| Formula | Method | Remark | log10 of the site-normalized forward rate constant in s⁻¹ at unit coverages, 200 °C | log10 of the site-normalized forward rate constant in s⁻¹ at unit coverages, 300 °C | log10 of the site-normalized forward rate constant in s⁻¹ at unit coverages, 400 °C | log10 of the backward rate constant in site⁻¹ s⁻¹ at 300 °C and unit coverages |
|---|---|---|---|---|---|---|
| reaction CH3C(C)C(C)CH2* + O* → CH3C(C)C(C)CH* + OH* on the Ru(10-11) surface | harmonic transition-state theory on rev-vdW-DF2 | this method missed its lab check on barriers | -4.6 | -1.5 | 0.7 | 3.1 |